Task: estimate the TASK on r²SCAN geometries result for rhombohedral InGaZnO$_{4}$ (R3m) with Al substituting for 11.1% of the Zn (1.4×10²¹ dopants per cm³) (crystal with separate Ga and Zn layers, neutral dopants in a periodic supercell, undoped r2SCAN lattice parameters, without SOC) (remark: not checked against measurements).
Answer: Fermi energy measured from the bottom of the conduction band for rigid filling of the undoped host bands with as many electrons 1.249 eV and D(E$_{F}$) for rigid bands of the pure host at matched electron density 2.1e+21 per eV per cm³

Task: estimate the r2SCAN meta-GGA result for a Ga atom (bonded to 4 O; 3.48 Å from the defect) at interstitial H (charge -1; as a hydroxyl; nearest metals In at 2.4 Å, Zn at 2.5 Å, In at 2.6 Å, Zn at 2.6 Å and Ga at 3.5 Å) in amorphous indium gallium zinc oxide with an atomic ratio of In:Ga:Zn = 1:1:4 (remark: such values missed their lab check; a learned potential made the glass; it may ionize in a larger cell; metals trap two of the electrons, and in HSE06 such forms are almost never as stable as charge +1; the sign means little, as η is near 1).
Answer: nuclear quadrupole coupling constant C_Q of ⁷¹Ga 16.7 MHz and EFG asymmetry parameter η 1

Q: What does HISS give for nitrogen incorporated in place of oxygen in an amorphous Ga-Zn-O network (Ga-to-Zn ratio of 1 to 2) (on a threefold-coordinated O site with Ga (1.86, 1.87 Å) and Zn (2.00 Å) neighbors in the pristine host) (remark: a learned potential made the glass; not checked against measurements, and a related check on crystals missed; one site in one model)?
A: The ΔE for filling V_O with ½N$_{2}$ (q = 0 → -1, E$_{F}$ = E$_{CBM}$, negative if favorable) is -1.03 eV and the ΔE for filling V_O with ½N$_{2}$ (q = +2 → -1, E$_{F}$ = E$_{CBM}$, negative if favorable) is -2.37 eV.

Task: estimate the HSE06 hybrid DFT result for Cr on Ga's site in zinc-blende GaAs (F-43m) (with the pure elements as reservoirs) (remark: a hybrid suits this metal reservoir poorly; not checked against measurements).
Answer: midgap formation energy 1.50 eV, favored charge state for the Fermi level at the gap center -1 e, charge-state +1 formation energy (E$_{F}$ at the VB maximum) 1.47 eV, charge-state 0 formation energy (E$_{F}$ at the VB maximum) 1.55 eV and charge-state -1 formation energy (E$_{F}$ at the VB maximum) 2.18 eV